First-principles data

BLYP predicts that neutral Vac_{Si} (next to 1 Hf, 4 Mo and 5 Si) in hafnium tungsten molybdenum silicide HfWMo2Si8 (space group Cmmm) (24 atoms per supercell) has a near-Fermi-level density of states (DOS, window half-width ≈ 0.4 eV) of 0.424 states/eV per atom.
r2SCAN+D4 predicts that neutral Cu_{i} in ordered In0.25Ga0.25Al0.5Sb (space group Amm2) (32-atom supercell, referenced to the pure elements) has a formation energy E_f of 1.77 eV.
PBEsol gives a (010)-oriented surface of barium gold nitride Ba2AuN2 (space group C2/c) (slab thickness = 8.5 Å) a WF of 1.99 eV.
r2SCAN gives HfTiPt3Ni3 (space group Fmmm) an average volume per atom of 13.9 Å3/atom.
r2SCAN+rVV10 predicts that BaNiGa2 (space group P21/m) has a near-Fermi-level density of states (DOS, window half-width ≈ 0.4 eV) of 0.563 states/eV per atom.
PET-OMAD-S (machine-learned potential) gives neutral Al_{Au} (4-fold site) in gold aluminum phosphide Au4AlP10 (space group R3m) (30-atom supercell, referenced to the pure elements) a formation energy E_f of 0.42 eV.
PBEsol+DMFT gives C substituting for N (next to 6 Hf) in Hf2ZrTiN4 (space group P3m1) (1 in 16) a largest persistent d-electron local moment in the paramagnet of 0.078 μB and a largest equal-time local magnetic moment of any d shell of 1.394 μB.
MACE-MPA-0 (machine-learned potential) predicts that BaBiSb (space group C2/c) has a bulk elastic modulus of 38 GPa.
r2SCAN predicts that a (11-20)-oriented surface of Ca-Pd-Cu-Ga compound CaPdCuGa (space group R3m) (slab thickness = 8.6 Å) (remark: doubtful) has a near-Fermi-level density of states (DOS, window half-width ≈ 0.2 eV) of 0.450 states/eV per atom.
PBEsol gives a (110)-oriented surface of Ta-Mn-Co compound TaMnCo2 (space group Fm-3m) (slab thickness = 8.3 Å) a calculated band-gap energy of 0.00 eV.
PBEsol gives the (110) surface of ScTaRuFe (space group F-43m) (8.7 Å film) a WF of 4.34 eV.
HSE06 predicts that a (10-11)-oriented surface of Ni-Cu-Sn compound Ni2CuSn4 (space group R-3m) (slab thickness = 7.1 Å) (remark: doubtful: it includes the strain energy of another functional's geometry) has a specific surface energy of 0.88 J/m2.